DFT results

| crystal | symmetry | system | method | remark | result |
|---|---|---|---|---|---|
| HfGeO4 | I41/a | Sr-for-Hf substitution, 1 out of 4 | MS1 | - | total magnetic moment per cell 2 μB; maximum spin magnetic moment on a single atom 0.275 μB |
| gamma-TeO2 | P212121 | V substituting for Te, 1 in 8 | MVS | - | total magnetic moment per cell 0.999 μB; maximum spin magnetic moment on a single atom 0.953 μB |
| Ga2Al3PAs4 | Imm2 | neutral Al antisite on the As site (site 2 of 4), supercell size: 30 atoms | r2SCAN+D3(BJ) | doubtful: the moment doesn't fit the electron count, so bands are partly filled on this k-mesh | total magnetic moment per cell 0.925 μB; maximum spin magnetic moment on a single atom 0.135 μB |
| Na2H4BO4Cl | P4/nmm | Se-for-Cl substitution, 1 out of 4 | DFT-r2SCAN | - | total magnetic moment per cell 1 μB; maximum spin magnetic moment on a single atom 0.485 μB |
| cobalt platinum fluoride CoPtF6 | P-31c | Cr-for-Co substitution, Cr doping level: 25% | DFT (LDA) | - | total magnetic moment per cell 11 μB; maximum spin magnetic moment on a single atom 2.576 μB |
| lithium calcium technetium hydride LiCa2TcH6 | Fm-3m | Fe-for-Tc substitution, 1 out of 4 | PBEsol+SOC | - | total magnetic moment per cell 1.001 μB; maximum spin magnetic moment on a single atom 0.738 μB; largest orbital moment magnitude on any atom 0.022 μB |
| wurtzite-stannite Cu2CdSiSe4 | - | Bi-for-Cd substitution, 1 out of 4 | PBEsol+D3(BJ) | - | total magnetic moment per cell 0.958 μB; maximum spin magnetic moment on a single atom 0.381 μB |
| actinium platinum iodide AcPtI | - | neutral I antisite on the Pt site in a sheet, supercell size: 24 atoms | r2SCAN+rVV10 | doubtful | total magnetic moment per cell 0.000 μB; maximum spin magnetic moment on a single atom 0.000 μB |